First-principles data

Ru(dmbd)(CO)3(ads) → Ru(CH3C(CH)C(CH2)CH3)(CO)3(ads) + H(ads) on Ru(0001) bearing 3.8 CO per square nanometre (1.59 nm² cell, dmbd: 2,3-dimethylbutadiene) was studied in RPBE//rev-vdW-DF2, where its transition-state energy referenced to the vapor-phase reactant equals 0.33 eV.